Calculated properties

| Crystal | Symmetry | System | Theory | Remark | Result |
|---|---|---|---|---|---|
| intermetallic PdCuZnAl | P4mm | - | r2SCAN-L | - | electronic DOS in a window of about ±0.4 eV centered on the Fermi energy 0.272 states/eV per atom |
| MgPb3Se2Te2 | R3m | - | HISS | - | calculated width of the largest electronic gap close to E_F 1.060 eV; calculated energy separation between the highest filled and lowest empty states 1.060 eV |
| Rb₂NaP (rubidium sodium phosphide) | P6₃/mmc | neutral missing Na atom (v_Na), supercell of 32 atoms | DD-r2SCANH | - | calculated width of the largest electronic gap close to E_F 0.561 eV; calculated energy separation between the highest filled and lowest empty states 0.000 eV; total magnetization of the cell 1 μB; max. atomic spin moment m_s 0.149 μB |
| Cu₂SiTe₃ (100) surface | Imm2 | film thickness 8.4 Å | r2SCAN+SOC | doubtful: it includes the strain energy of another functional's geometry | surface energy γ 0.3 J/m² |